{"compound": "tetragonal Cu29Se4", "space_group": "P4mm, tetragonal", "method": "r2SCAN+rVV10", "net spin moment [Bohr magnetons per atom]": 0.0}
{"compound": "Pt2Cu", "space_group": "P-3m1", "method": "r2SCAN+rVV10", "elastic shear modulus [GPa]": 80, "E [GPa]": 217}
{"compound": "orthorhombic Al2NiSc", "space_group": "Cmcm, orthorhombic", "method": "r2SCAN", "net spin moment [Bohr magnetons per atom]": 0.0}
{"compound": "trigonal IrTe2", "method": "PBEsol", "net spin moment [Bohr magnetons per atom]": 0.0}
{"compound": "BiInOF4", "space_group": "P21/c", "method": "r2SCAN+rVV10", "volume [A^3/atom]": 14}
{"compound": "hexagonal PtZr5Sb3", "space_group": "P63/mcm, hexagonal", "method": "r2SCAN", "volume [A^3/atom]": 21}
{"compound": "Zn4Se3S", "space_group": "R3m", "system": "neutral Zn vacancy", "method": "r2SCAN", "ΔM_tot per vacancy [μB]": 0.00}
{"compound": "monoclinic Sb2P9", "space_group": "C2/c, monoclinic", "method": "the study of doping limits (r2SCAN+rVV10, against HSE06's band edges)", "n-type Fermi-level limit below EC [eV]": -0.04}
{"compound": "orthorhombic Zr12CsGe12Sb8Te4", "space_group": "Cmmm, orthorhombic", "method": "r2SCAN+rVV10", "elastic shear modulus [GPa]": 43, "E [GPa]": 105}
{"compound": "monoclinic SnCdCu2Se2S2", "space_group": "C2, monoclinic", "method": "HSE06 with spin-orbit coupling where it matters, averaged at 300 K, over all directions", "average effective mass of holes with the HSE06 hybrid functional [m₀]": 0.87}
{"compound": "monoclinic Mn4Co3O14", "space_group": "C2, monoclinic", "method": "r2SCAN+U+rVV10", "ρ_calc [g/cm3]": 4.62, "energy relative to competing phases [meV per atom]": 143}
{"compound": "NaMgScMoO6", "space_group": "C2", "method": "r2SCAN", "formation energy per atom [eV per atom]": -2.6}
{"compound": "orthorhombic AlOF", "space_group": "Pnma, orthorhombic", "method": "r2SCAN", "volume [A^3/atom]": 10}
{"compound": "Hf4C3N", "space_group": "Pm-3m", "system": "(100) surface, slab: large", "method": "RPBE", "Ead of H using RPBE [eV]": -0.09}
{"compound": "monoclinic Bi2BaO4", "space_group": "C2/m, monoclinic", "method": "r2SCAN+U", "B0 [GPa]": 20}
{"compound": "rhombohedral Rh4In3Li2NaF24", "space_group": "R-3, rhombohedral", "method": "r2SCAN", "theoretical band gap Eg [eV]": 1.8}
{"compound": "trigonal Bi6YTe5", "space_group": "P-3m1, trigonal", "method": "r2SCAN+D4", "ρ_calc [g/cm3]": 7.83, "energy relative to competing phases [meV per atom]": 36, "N(EF) [per eV per atom]": 0.24}
{"compound": "cubic Zn3MgSe4", "space_group": "P-43m, cubic", "method": "r2SCAN+rVV10", "formation energy per atom [eV per atom]": -1.0}
{"compound": "rhombohedral Zr13Lu6N20", "space_group": "R-3m, rhombohedral", "method": "r2SCAN", "formation energy per atom [eV per atom]": -1.9}
{"compound": "monoclinic SnCdLi2S4", "space_group": "C2/m, monoclinic", "method": "r2SCAN+rVV10", "ρ_calc [g/cm3]": 3.36, "energy relative to competing phases [meV per atom]": 40, "cohesive energy [eV per atom]": 3.51}
{"compound": "monoclinic CuLaGe3", "space_group": "P2/m, monoclinic", "method": "r2SCAN", "net spin moment [Bohr magnetons per atom]": 0.0}
{"compound": "orthorhombic Ti2BO", "space_group": "Pmmm, orthorhombic", "method": "r2SCAN", "formation energy per atom [eV per atom]": -1.8}
{"compound": "Ti2V2Mo6ZnGe3C8", "space_group": "Aem2", "system": "(100) surface", "method": "r2SCAN", "F adsorption energy (r2SCAN) [eV]": -0.50}
{"compound": "orthorhombic MoCd31Te24Se8", "space_group": "Cmm2, orthorhombic", "method": "r2SCAN+rVV10", "remark": "the magnetic order is undecided", "net spin moment [Bohr magnetons per atom]": 0.1}